First-principles data

Within DFT (r2SCAN), a Ga atom (bonded to 4 O; 3.96 Å from the defect) at an O vacancy (charge 0; the missing O was bonded to 1 In, 2 Ga and 1 Zn; nearest metals In at 1.2 Å, Ga at 1.7 Å, Ga at 2.3 Å, Zn at 2.6 Å and In at 3.6 Å) in amorphous phase of InGaZnO₄ (270 K/ps quench) (remark: not checked against measurements; a learned potential made the glass; with the core hole its sign may differ) is found to have an initial-state Ga 1s core-level binding energy shift relative to the Ga average in the defect-free film of 0.26 eV and an initial-state Ga 1s core-level binding energy shift relative to the same atom in the defect-free structure of -0.09 eV.